{"compound": "monoclinic CuF8Zn2", "space_group": "C2/m, monoclinic", "method": "r2SCAN", "root-mean-square displacement of Cu along one axis at 298 K [Å]": 0.086, "root-mean-square displacement of Zn along one axis at 298 K [Å]": 0.102, "root-mean-square displacement of F along one axis at 298 K [Å]": 0.117}